Computed values

compound, space group, system, method, remark, result
Zr13Re2Te12, I4, middle pair, r²SCAN, -, d_min(Re–Re) 4.516 Å
tetragonal spinel V2ZnO4, -, "point defect Li_V, 1 in every 8 substituted", WC, doubtful: it includes the strain energy of another functional's geometry, substitution energy -0.38 eV
MnScLi2Se4, P2/m, "point defect S_Se (next to 3 Li, 2 Mn and 1 Sc), 1 in every 16 substituted", PBEsol+DMFT, -, maximum PM-phase persistent d-shell moment 4.039 μ_B; maximum equal-time d-shell moment 4.144 μ_B
tribarium silicate (Ba3SiO5), I4/mcm, "point defect Sr_Ba (8-fold site), 1 in every 12 substituted", BEEF-vdW, doubtful: it includes the strain energy of another functional's geometry, substitution energy -0.13 eV
Al2Cu2Co, I4mm, "(110) facet, d_slab = 8.4 Å", HISS, doubtful: it includes the strain energy of another functional's geometry, surface energy γ 1.03 J m-2
ordered Mg0.375Cd0.625Te, Pm, "point defect Bi_Te (site 4 of 8), 1 in every 16 substituted", r2SCAN+rVV10, "doubtful: the moment doesn't fit the electron count, so bands are partly filled on this k-mesh", total magnetization of the cell 0.778 μ_B; maximum atom-resolved spin moment 0.238 μ_B
ReLa2O5, I4/m, -, HSE06, -, calculated bandgap energy 2.05 eV
SnZnY, P63/mmc, "point defect Pb_Sn, 1 in every 12 substituted", r2SCAN+SOC, -, average DOS within approximately ±0.4 eV of the Fermi level 0.173 states/eV per atom
Au2MnMg, Fm-3m, "(110) facet, d_slab = 4.5 Å", PBEsol+SOC, -, net magnetization 1.09 μB/atom
GaNi2S3, Cc, "neutral point defect Vac_S (site 3 of 3), 36-atom supercell, referenced to the pure elements", HSE06, doubtful: it includes the strain energy of another functional's geometry, formation energy 1.98 eV
CrTa2, I4/mmm, "(001) facet, d_slab = 4.8 Å", PBEsol+DMFT, -, maximum PM-phase persistent d-shell moment 0.125 μ_B; maximum equal-time d-shell moment 1.747 μ_B; mass enhancement m*/m 1.038
disilicon carbide (Si2C), I41/amd, "point defect Ge_C, 1 in every 10 substituted", EV93, -, average DOS within approximately ±0.4 eV of the Fermi level 0.119 states/eV per atom